First-principles data

Bi migration by the interstitial mechanism in Ta4N5 (I4/m) was studied in optB86b-vdW on r2SCAN geometries (remark: not checked against measurements), where its energy of the true interstitial above the lowest form, where it takes a host atom's site equals 0.74 eV.
Within RPBE on r2SCAN geometries, interstitial cadmium (Cd_i) diffusion in ZrB2 (P6/mmm) (remark: not checked against measurements) is found to have an energy of the true interstitial above the lowest form, where it takes a host atom's site of 4.61 eV.